Computed values

Within r2SCAN+rVV10, a Ta3B2(110)/NdGaO3(100) stack (remark: this method failed a lab check: work of separation) is found to have a work per unit area to separate the interface into two free surfaces of 3.02 J m⁻². Within HSE06 + spin-orbit coupling, the GaAs/Al0.8125Ga0.1875As0.625P0.375 heterojunction on GaAs(001) is found to have an electron barrier from GaAs into Al0.8125Ga0.1875As0.625P0.375 of 0.0163 eV, a hole barrier from GaAs into Al0.8125Ga0.1875As0.625P0.375 of 0.601 eV, a computed bandgap of GaAs of 1.30 eV and a computed bandgap of Al0.8125Ga0.1875As0.625P0.375 of 1.92 eV. Within r2SCAN+rVV10, a MnAs(10-10)/Au(111) stack is found to have a work per unit area to separate the interface into two free surfaces of 1.59 J m⁻², a shortest interfacial contact distance of 2.46 Å and a contact potential of -0.382 eV. Within r2SCAN+rVV10, a MnIr(112)/BaCu2S2(100) stack is found to have a shortest interfacial contact distance of 2.31 Å and an interface dipole Δ of -0.0952 eV. Within r2SCAN+rVV10 with HSE06 band edges, monolayer CdCl2 stacked on monolayer GaSe (remark: this method failed a lab check: barrier for holes) is found to have a hole barrier from GaSe into CdCl2 of 2.59 eV. Within a dielectric-dependent hybrid + spin-orbit coupling, SrSnO3/SrHf0.25Sn0.75O3 on LaScO3(001) (remark: this method failed a lab check: barrier for electrons) is found to have an electron barrier from SrSnO3 into SrHf0.25Sn0.75O3 of 1.05 eV. Within r2SCAN+rVV10 with HSE06 band edges, a film of BaF2(110) on InS(010), coincidence cell 4 is found to have a hole barrier from BaF2 into InS of -3.51 eV and an electron barrier from InS into BaF2 of 3.44 eV. Within r2SCAN+rVV10, Fm-3m Au(100) on C2/m BiS2(10-1) is found to have a shortest interfacial contact distance of 2.43 Å and an interface dipole Δ of -0.0220 eV. a WS2(0001)/TlF(001) stack was studied in r2SCAN+rVV10, where its work per unit area to separate the interface into two free surfaces equals 0.352 J m⁻², its shortest interfacial contact distance equals 3.39 Å and its interface dipole Δ equals -0.0610 eV. Within r2SCAN+rVV10 with HSE06 band edges, a TiN(100) contact to single-layer PdS2 (remark: this method failed a lab check: a barrier's change between two contacts, against spectra) is found to have an E_c − E_F at the interface of 0.584 eV and an E_F − E_v at the interface of 1.65 eV. a BaF2(111)/Si(111) stack was studied in r2SCAN+rVV10, where its shortest interfacial contact distance equals 1.74 Å. monolayer CaI2 stacked on monolayer Bi2Te2S was studied in r2SCAN+rVV10, where its interlayer binding energy per unit area equals 9.79 meV/Å², its interfacial distance equals 3.81 Å and its interface dipole Δ equals -0.0774 eV.